DFT results

Ru3Al2B2 in Cmmm, r2SCAN structure, axes c < a < b / r2SCAN + Boltzmann transport with a constant mean free path (remark: not checked against measurements) / transverse orbital magnetoresistance Δρ/ρ (averaged over three axes, with field times mean free path at 100 T nm) 0.86 % / transverse orbital magnetoresistance Δρ/ρ (averaged over three axes, with field times mean free path at 1000 T nm) 34 % / longitudinal orbital magnetoresistance Δρ/ρ (averaged over three axes, with field times mean free path at 100 T nm) 0.26 % / longitudinal orbital magnetoresistance Δρ/ρ (averaged over three axes, with field times mean free path at 1000 T nm) 7.4 %
titanium trialuminide in I4/mmm, free-standing 1.07 nm thick (001) film, D022 structure, 5 atomic layers, both faces Al-terminated, 300 K, current along [110] / r²SCAN (remark: not checked against measurements) / ballistic conductance per width (Fermi level shifted by -0.2 eV) 5.39 G₀/nm / ballistic conductance per width (Fermi level shifted by -0.1 eV) 5.51 G₀/nm / ballistic conductance per width (Fermi level shifted by +0.1 eV) 4.89 G₀/nm / ballistic conductance per width (Fermi level shifted by +0.2 eV) 4.76 G₀/nm
zinc-blende GeSi, Co at the Ge position, with the pure elements as reservoirs / HSE06 (remark: a hybrid suits this metal reservoir poorly; not checked against measurements) / formation energy with Fermi level in mid gap 1.90 eV / most stable charge with Fermi level in mid gap 0.00 e / formation energy with Fermi level at valence band top (charge 0) 1.90 eV / formation energy with Fermi level at valence band top (charge -1) 2.48 eV / formation energy with Fermi level at valence band top (charge -2) 3.36 eV
reaction tmm* + O* → CH2C(CH)CH2* + OH* on Mo(111), tmm: trimethylenemethane / harmonic transition-state theory on RPBE//rev-vdW-DF2 / log10 of the forward rate constant in s⁻¹ (200 °C, per site at unit coverages) 1.9 / log10 of the forward rate constant in s⁻¹ (300 °C, per site at unit coverages) 3.7 / log10 of the forward rate constant in s⁻¹ (400 °C, per site at unit coverages) 5.0 / log10 of the backward rate constant in s⁻¹ (300 °C, per site at unit coverages) 8.2
amorphous HfO2 with 6.7 OH/nm², reaction O-[C4H12NSi]* + HfCpCl3 → O-Hf(C5H5)Cl2* + [C4H12NSi]Cl (HfCpCl3 = trichloro(cyclopentadienyl)hafnium) at a full inhibitor layer of bis(dimethylamino)dimethylsilane (bound by SiMe2(NMe2)2 + H* → SiC4H12N* + C2H7N; 1.7 per nm²), less one molecule per cell,, 1.19 nm² cell / r2SCAN+rVV10 (remark: one patch of a glass that a learned potential made) / Bader charge of the reacting O atom at the transition state -1.32 e / Bader charge of the reacting Si atom at the transition state 2.93 e / Bader charge of the reacting Hf atom at the transition state 2.41 e / Bader charge of the reacting Cl atom at the transition state -0.75 e
α-cristobalite SiO2(101) slab bearing 4.9 single silanols (≡Si-OH) per square nanometer of surface, band of the Si-O stretch of OH bonded to Si (mixed with the bend of OH bonded to Si; motion of the slab's own bonds; 4 modes per cell) at the reacting site before the step O-H* + Si(nPr)(OMe)3 → O-Si(nPr)(OMe)2* + MeOH, 1.6 nm² cell / r2SCAN+rVV10 / mean length of the stretching bonds 1.630 Å / Cartesian force constant between the bond's two atoms (along the bond) 26.2 eV/Å² / share of the named motion in the band 57 %
clean Cu(111) surface, one impact of a neutral 75 eV Ar atom, incident along the normal, aimed at a point 0.1 Å from the highest Cu atom, on a line that passes 0.10 Å from Cu at the top and 1.36 Å from Cu 2.1 Å below the top, slab at 0 K, depths below the host's highest atom, negative above it / r2SCAN molecular dynamics (remark: the pseudopotentials make the closest collision's repulsion too high; one trajectory, not a mean) / gain in potential energy (at 124.7 fs) 34.76 eV / gain in potential energy (at 166.4 fs) 26.44 eV
the gas-phase dissociative ionization e⁻ + NHEt → CH2=NH⁺ + CH3 + 2 e⁻, parent molecule: ethylaminyl radical / ωB97M-V//ωB97X-D3(BJ) (remark: not checked against measurements) / thermochemical threshold energy at 0 K 10.72 eV
the gas-phase reaction NbHF4 → NbF3 + HF / r2SCAN-D4//PBE0-D3(BJ) (remark: not checked against measurements; a ground state's spin is unsure) / reaction enthalpy at 298 K 249.6 kJ/mol
transition state of the gas-phase reaction Hf(MeCp)2(CH3)2 + cyclo[NHSiH2NHSiH2] → Hf(cyclo[NSiH2NHSiH2])(MeCp)(CH3)2 + MeCpH, singlet path; second reactant: a molecular model of a silazane ring of two Si; surface modeled: silicon nitride; MeCpH: 1-methylcyclopentadiene / ωB97X-D3(BJ) / H-C distance (forming bond) 1.34 Å / H-C Mayer bond order (forming bond) 0.56
gas-phase reaction GeCl3(OCH2CF3) → GeCl3 + OCH2CF3 / CCSD(T)//PBE0-D3(BJ) (remark: not checked against measurements) / bond dissociation enthalpy at 298 K 371.3 kJ/mol
cerium-doped R3m InGaZnO4 with a dopant concentration of 3.1×10²¹ cm⁻³ (25% of the indium sites), crystal with Ga and Zn in separate layers, periodic array of neutral dopants, at the undoped r2SCAN lattice, no spin-orbit coupling / TASK on r2SCAN geometries (remark: the same calculation in HSE06 missed its lab check; dopant states pin the Fermi level, so the carrier count is an estimate) / calculated change in the band gap on doping (between the host-like band edges) 0.282 eV
uncovered Ru(0001) compared with a SiOCH surrogate, methylated amorphous SiO2 carrying 2.8 Si-bound CH3 and 1.4 OH per nm², initial uptake of (1-ethyl-1,4-cyclohexadiene)(ethylbenzene)ruthenium after the inhibitor 3-hexyne (100 Pa; a full layer wherever it stays), precursor at 10 Pa / transition-state theory on r2SCAN+rVV10 (no better than guessing on published processes) (remark: this method missed its lab check on sticking probabilities; first steps on ideal surfaces, not a film's selectivity; one patch of a glass that a learned potential made; the limits are for a further step that takes 1 s or no time; the slab may have a lower form; this approach missed its lab check on selectivity; uptake on Ru(0001) is rough; uptake on SiOCH may be too low) / lower limit of log10 of the uptake rate on Ru(0001) over that on SiOCH (150 °C) -78.2 / lower limit of log10 of the uptake rate on Ru(0001) over that on SiOCH (250 °C) -62.9 / lower limit of log10 of the uptake rate on Ru(0001) over that on SiOCH (350 °C) -52.4 / upper limit of log10 of the uptake rate on Ru(0001) over that on SiOCH (150 °C) -76.2 / upper limit of log10 of the uptake rate on Ru(0001) over that on SiOCH (250 °C) -58.7 / upper limit of log10 of the uptake rate on Ru(0001) over that on SiOCH (350 °C) -47.6
isolated Mn atom on substrate-free 1H-TaS2 single layer with a through-thickness S divacancy, one S atom missing from each face at the same lateral site, at the transition state for passing through / rev-vdW-DF2 / deformation energy of the sheet 1.95 eV
gas-phase reaction WCl4 → WCl3 + Cl / r2SCAN-D4//PBE0-D3(BJ) / reaction enthalpy at 298 K 385.8 kJ/mol
amorphous InGaZnO4 (cooled at 270 K/ps), Ga atom (bonded to 4 O; 2.67 Å from the defect) at an O vacancy (charge +2; the missing O was bonded to 2 Ga and 1 Zn; nearest metals Ga at 2.1 Å, Ga at 2.7 Å, Zn at 2.7 Å, Ga at 3.4 Å and Zn at 3.9 Å) / LAK on r2SCAN geometries (remark: such values missed their lab check; a learned potential made the glass) / quadrupole coupling C_Q of ⁷¹Ga -23.1 MHz
interstitial H in amorphous In-Ga-Zn oxide (In:Ga:Zn = 1:1:4), mean over O sites bonded to 1 In + 1 Ga + 1 Zn / r²SCAN (remark: a learned potential made the glass; not checked against measurements) / energy relative to the average O site (charge +1) -0.12 eV
the gas-phase ion-pair formation e⁻ + MgH(tBu) → Mg(tBu)⁺ + H⁻ + e⁻ / B2GP-PLYP-D3(BJ)//ωB97X-D3(BJ) (remark: not checked against measurements) / thermochemical threshold energy at 0 K 8.39 eV
amorphous In-Ga-Zn oxide (In:Ga:Zn = 5:1:6), O atom (bonded to 2 In, 1 Ga and 1 Zn; 3.78 Å from the defect) at interstitial H (charge -1; as a hydroxyl; nearest metals Zn at 2.4 Å, Zn at 2.5 Å, In at 2.6 Å, In at 2.6 Å and In at 3.1 Å) / r²SCAN (remark: not checked against measurements; a learned potential made the glass; it may ionize in a larger cell; metals trap two of the electrons, and in HSE06 such forms are almost never as stable as charge +1; includes a lasting rearrangement of the glass; without the cell's charged background, about 0.2 eV higher per unit of positive charge; with the core hole its sign may differ) / initial-state O 1s binding-energy shift (relative to its element's mean in the defect-free film) 0.17 eV / initial-state O 1s binding-energy shift (relative to the same atom without the defect) 0.02 eV
gas-phase reaction Si2Cl6 + H2O → Si(SiCl3)Cl2(OH) + HCl / CCSD(T)//PBE0-D3(BJ) / reaction enthalpy at 298 K -15.7 kJ/mol
H_i defect in amorphous In-Zn oxide, cation ratio In:Zn = 2:1, mean over samples / HSE06 + transition-state theory with r2SCAN prefactors (remark: a learned potential made the glass; the activation energy is too high, to judge by measurements) / log10 of the defect's diffusivity in cm²/s (charge +1, at 100 °C) -18.8 / log10 of the defect's diffusivity in cm²/s (charge +1, at 200 °C) -15.1 / log10 of the defect's diffusivity in cm²/s (charge +1, at 300 °C) -12.7 / log10 of the defect's diffusivity in cm²/s (charge +1, at 400 °C) -11.0
gaseous TiCl3(NCO), name: trichloro(isocyanato)titanium / binary-encounter-Bethe (BEB) theory on Hartree-Fock orbitals with an ωB97M-V threshold (remark: not checked against measurements; Hartree-Fock's electronic state may differ from DFT's) / total electron-impact ionization cross section at 12 eV 0.0996 Å² / total electron-impact ionization cross section at 15 eV 1.11 Å² / total electron-impact ionization cross section at 20 eV 4.55 Å² / total electron-impact ionization cross section at 30 eV 9.60 Å² / total electron-impact ionization cross section at 50 eV 14.1 Å² / total electron-impact ionization cross section at 70 eV 15.2 Å²
rutile-type TiO2 with 1 Zn and 2 Sb substituted on the Ti sublattice per 8-formula-unit cell, lowest arrangement found, stress-free, space group Imm2, the ideal rutile cell's axes a ≤ b, single domain at 0 K and fixed strain / r2SCAN+rVV10 with PBEsol's Born charges and ε∞ (remark: this method missed its lab check; functionals disagree over twofold along one direction; the cell is polar, so this may be a frozen ferroelectric's response; undoped rutile TiO2 comes out much too soft) / lowest principal static permittivity 33.7 / middle principal static permittivity 67.5 / highest principal static permittivity 217
the gas-phase dissociative ionization e⁻ + GeCl4(py) → GeCl4 + pyridine⁺ + 2 e⁻, py: pyridine / ωB97M-V//ωB97X-D3(BJ) (remark: not checked against measurements) / thermochemical threshold energy at 0 K 9.27 eV